TiGe2SiO8 (Pmmn) | MACE-MPA-0 (machine-learned potential) | E_form -2.36 eV/atom
Sc₆YN₇ (R3̄m, No. 166) | TPSS (remark: doubtful: it includes the strain energy of another functional's geometry) | E_form -1.97 eV/atom
ordered Ta₀.₅Nb₀.₅P (P6̄m2, No. 187) | MACE-MPA-0 (machine-learned potential) | E_form -0.92 eV/atom
Sn₃ZrS₈ (R3̄m, No. 166) | SevenNet-0+D3(BJ) (machine-learned potential) | E_form -0.81 eV/atom
SnSi₂Ge₃ (I4̄m2, No. 119) | DFT-PBEsol (remark: doubtful: it includes the strain energy of another functional's geometry) | E_form 0.07 eV/atom
galena (PbS) (Fm-3m) | DFT-PBEsol | E_form -0.56 eV/atom; vs experiment: formation enthalpy = -100 kJ/mol (298 K)
Al2NP (P3m1) | DFT-PBEsol (remark: doubtful: it includes the strain energy of another functional's geometry) | E_form -0.70 eV/atom
CsKPbO3 (P21/m) | MS2 (remark: doubtful: it includes the strain energy of another functional's geometry) | E_form -1.36 eV/atom